Calculated properties

[r2SCAN+rVV10] TaC(100) [Fm3̄m] grown on Cu₃Au(110) [Pm3̄m]: work of separation = 2.32 J/m², shortest distance across = 1.90 Å, contact potential = -0.827 eV
[r2SCAN+rVV10] R-3c Al2O3(01-12) on F-43m BeS(110): work of separation = 1.29 J/m², shortest distance across = 1.65 Å, interface dipole = -1.83 eV
[r2SCAN+rVV10] IrO₂(110) [P4₂/mnm] grown on MgCl₂(0001) [P3̄m1] (remark: this method failed a lab check: work of separation): work of separation = 0.303 J/m²
[r2SCAN+rVV10] CaF₂(110) [Fm3̄m] grown on AlSb(110) [F4̄3m]: work of separation = 0.573 J/m², shortest distance across = 1.76 Å, interface dipole = -2.00 eV
[r2SCAN+rVV10] Fm-3m CaO(100) on P63/mmc MoSe2(0001): work of separation = 0.406 J/m², shortest distance across = 3.19 Å, interface dipole = -0.553 eV
[r2SCAN+rVV10] Ta(110)/bixbyite-structured Sc₂O₃(110) (remark: this method failed a lab check: a work of adhesion's change between two substrates): work of separation = 1.83 J/m², work of adhesion (at most twice the metal's surface energy) = 1.83 J/m², contact angle = 111 degrees
[r2SCAN+rVV10] ZrN(100) [Fm3̄m] grown on Re(0001) [P6₃/mmc]: work of separation = 3.01 J/m², shortest distance across = 2.17 Å, contact potential = -2.88 eV
[r2SCAN+rVV10] AlTaO₄(010) [Pbcn] grown on Ga₂O₃(0001) [R3̄c]: work of separation = 1.77 J/m², shortest distance across = 1.88 Å, interface dipole = 0.0804 eV